With PBEsol, we obtain for tetragonal Li₂HgSiSe₄ in I-4 a formation enthalpy of -0.71 eV/atom.

With r²SCAN, we obtain for rhombohedral Ca₂Co₃Ag in R-3m a formation enthalpy of 0.08 eV/atom.

Calculations on Mg3Cd2ZnS6 in P3m1 with r2SCAN+D3(BJ)-ATM yield a formation enthalpy of -1.30 eV/atom.

With PBEsol, we obtain for tetragonal Hf₂CO in P4/mmm a formation enthalpy of -1.73 eV/atom.

Calculations on hexagonal BaTlS₆I in P-6m2 with SevenNet-0 (machine-learned potential) yield a formation enthalpy of -0.49 eV/atom.

With PBEsol, we obtain for monoclinic Al₅Sb₂As₃ in Cm a formation enthalpy of -0.29 eV/atom.

Calculations on Li2Mg2InGaO6 in C2 with r2SCAN+D3(BJ) (remark: doubtful: it includes the strain energy of another functional's geometry) yield a formation enthalpy of -2.45 eV/atom.

Calculations on CaCdSe2 in P4/mmm with MACE-MPA-0 (machine-learned potential) yield a formation enthalpy of -1.25 eV/atom.

Calculations on rhombohedral Ta₂AsP in R3m with LDA (remark: doubtful: it includes the strain energy of another functional's geometry) yield a formation enthalpy of -0.52 eV/atom.

Calculations on rhombohedral Y₆PO₁₂ in R-3 with r²SCAN yield a formation enthalpy of -3.41 eV/atom.

With HSE06, we obtain for monoclinic HfZrTi₂Ni₄Ge₄ in Pm a formation enthalpy of -0.81 eV/atom.

With AM05, we obtain for monoclinic Fe₃Ni₂ in C2/m (remark: doubtful: it includes the strain energy of another functional's geometry) a formation enthalpy of 0.03 eV/atom.

Calculations on hexagonal Sc₃NiGa₃Ge₂ in P-62m with PBEsol yield a formation enthalpy of -0.74 eV/atom.

With r2SCAN+D3(BJ), we obtain for monoclinic Mg₂BrI₃ in Pm a formation enthalpy of -1.57 eV/atom.

With HSE06+D3(BJ), we obtain for Hf2S3Te in P3m1 a formation enthalpy of -1.64 eV/atom.

Calculations on tetragonal NbPt₂Ni in I-4m2 with PET-OMat-S (machine-learned potential) yield a formation enthalpy of -0.53 eV/atom.

With rVV10, we obtain for PdTeIBr in P21/m a formation enthalpy of -0.52 eV/atom.

With HSE06, we obtain for tetragonal RuCu₃Al₄ in P4/mmm a formation enthalpy of -0.42 eV/atom.

Calculations on tetragonal PtRh₂ in I4/mmm with PET-MAD-S 1.6 (machine-learned potential) yield a formation enthalpy of -0.05 eV/atom.

With BEEF-vdW, we obtain for orthorhombic Hf₂Mo₂C₃N in Pmmm a formation enthalpy of -0.56 eV/atom.

With SevenNet-0 (machine-learned potential), we obtain for NaPS in P21/m a formation enthalpy of -0.62 eV/atom.

With optB86b-vdW, we obtain for orthorhombic In₃NP₂ in C222 (remark: doubtful: it includes the strain energy of another functional's geometry) a formation enthalpy of -0.04 eV/atom.

Calculations on tetragonal Ba₄AgZn in P4/mmm with PET-OMat-S (machine-learned potential) yield a formation enthalpy of -0.15 eV/atom.

Calculations on hexagonal MgBe₃O₄ in P6₃mc with mBEEF yield a formation enthalpy of -2.91 eV/atom.